Simulation summary

Q: What does r²SCANh give for Sr5Bi2Te2 [R3]?
A: The computed least direct gap is 2.11 eV, the computed band gap with spin-orbit coupling is 1.66 eV, the density is 5.46 g/cm³ and the energy above competing phases is 38 meV/atom.

Q: What does HSE give for PbSm2ZrO7 [P-4m2] (remark: 4f levels left out)?
A: The computed least direct gap is 3.09 eV.

Task: estimate the HSE result for Cs7Rb2Ag3As2I6 [R-3m].
Answer: computed least direct gap 2.44 eV and computed band gap with spin-orbit coupling 2.28 eV

Q: What does HSE give for Ba6BiSc(BO3)6 [R-3]?
A: The computed least direct gap is 5.45 eV.